DFT results

am-In$_2$O$_3$, In atom (bonded to 6 O at 2.03 to 2.60 Å), defect-free, melt-quenched sample 5 | r2SCAN (remark: such values missed their lab check, which had only other elements; a learned potential made the glass) | quadrupole coupling C_Q of ¹¹⁵In: -345 MHz | field-gradient asymmetry η: 0.38